{"compound": "wurtzite aluminum nitride", "system": "complex of a Mg dopant on an Al site and H in an interstitial position, charge -1, spin 1/2, about Cs symmetry, nucleus: N with 4 Al at 1.89 to 1.92 Å, 2.32 Å from the atom with the most spin", "method": "DD-PBE0 on HSE06 geometries", "remark": "this charge is never the stable one", "¹⁴N Fermi contact hyperfine constant [MHz]": 8.73, "¹⁴N dipolar HFCC A_dip (A∥ = A_iso + 2A_dip) [MHz]": 2.95, "¹⁴N nuclear quadrupole coupling constant [MHz]": 0.04, "net unpaired spin inside the atomic Voronoi polyhedron [electrons]": 0.053}